DFT results

1. diamond (carbon), pair made of a substitutional Be atom and a substitutional O atom, net spin moment: 1 μB for charge +1, 0 μB for charge 0: DD-r²SCAN (remark: such values missed their lab check) full width at half maximum of the emission band at 0 K for electron capture at charge +1 0.50 eV
2. wurtzite gallium nitride [P6<sub>3</sub>mc], pair made of a Fe-for-Ga substitution and the Ga vacancy, net magnetization 6 μB (q = -2), 5 μB (q = -3), metastable geometry for q = -3: r²SCAN (remark: the spin is unsure; a lower electronic state was found; such values missed their lab check) 0 K emission peak width (FWHM) for capture of a VBM hole by the -3 charge state 0.30 eV